DFT results

an extra Br atom in amorphous WN (in one cell, at the most stable site, with nearby atoms W 2.62, W 2.65, N 2.77, N 2.97, W 2.99, W 3.03, W 3.06, W 3.10, W 3.26, W 3.27 Å away, without zero-point energy) was studied in DFT (r2SCAN) (remark: not checked against measurements; the glass itself settled at a site, which makes this unsure; a most stable site has a host atom moved to another place, and a lower one may have been missed; a learned potential made the glass), where its absorption energy per atom at the most stable site relative to Br2 gas equals -0.33 eV.
Within DFT (r2SCAN), the recoil ejection of MoN from the surface of clean Mo(110) + 1.2 N/nm² (kick along the outward normal to the group MoN as a whole with ligands that it shared with its neighbours, which has 10 Mo-Mo and 3 N-Mo bonds to the surface and whose Mo lies 1.10 Å below the highest atom, 0.84 nm² cell at 0 K) (remark: this method missed its lab check on differences between elements' cohesive energies) is found to have a frozen-geometry removal energy E_rem of neutral MoN of 12.43 eV.